formula & system & functional & result \\
\hline
gaseous SeEt2 & name: diethylselenium & ωB97M-V without VV10//ωB97X-D3(BJ) & dipole moment 1.55 D \\
gaseous SiMe3(OMe) & name: methoxytrimethylsilane & ωB97M-V without VV10//ωB97X-D3(BJ) & dipole moment 1.03 D \\
gaseous MoH3Cp & - & ωB97X-D3(BJ) & dipole moment 3.68 D \\
gaseous Ga(OMe) & - & PBE0-D3(BJ) & dipole moment 0.71 D; HOMO energy -7.15 eV; theoretical HOMO-LUMO gap 6.11 eV; zero-point energy 105.9 kJ/mol; standard entropy at 298 K 297 J/(mol K); harmonic wavenumber of the strongest infrared band 1187 cm-1 \\
gaseous TiCl4(OMe2) & name: tetrachloro(dimethyl ether)titanium & ωB97M-V without VV10//ωB97X-D3(BJ) & dipole moment 4.82 D \\
gaseous BF(OH)2 & name: fluorodihydroxyborane & ωB97M-V without VV10//ωB97X-D3(BJ) & dipole moment 1.86 D \\
isolated neutral Ba–Hf atom pair & for the lowest state found, signed by the polarity of the hafnium end & scalar-relativistic r2SCAN & dipole moment (0.9 Å apart) -5.71 D; dipole moment (1 Å apart) -4.53 D; dipole moment (1.1 Å apart) -3.23 D; dipole moment (1.2 Å apart) -2.15 D; dipole moment (1.3 Å apart) -1.19 D; dipole moment (1.4 Å apart) -1.02 D \\
isolated neutral Lu–Tl atom pair & for the lowest state found, signed by the polarity of the thallium end & scalar-relativistic r2SCAN & dipole moment (0.45 Å apart) -2.65 D; dipole moment (0.5 Å apart) -3.11 D; dipole moment (0.6 Å apart) -3.98 D; dipole moment (0.7 Å apart) -7.67 D; dipole moment (0.8 Å apart) -5.25 D; dipole moment (0.9 Å apart) -5.00 D \\